DFT results

With r2SCAN, harmonic, we obtain for Gd3GaO (Pm-3m) a lowest optical phonon at Γ (negative if imaginary) by r2SCAN of 86 cm⁻¹, a highest phonon at Γ without the LO shift by r2SCAN of 412 cm⁻¹, a lowest phonon among the waves that double the cell (negative if imaginary) by r2SCAN of 16 cm⁻¹, a most imaginary phonon (negative, or 0 if there is none) by r2SCAN of 0 cm⁻¹, a top of the phonon spectrum by r2SCAN of 412 cm⁻¹ and a mean phonon frequency by r2SCAN of 157 cm⁻¹.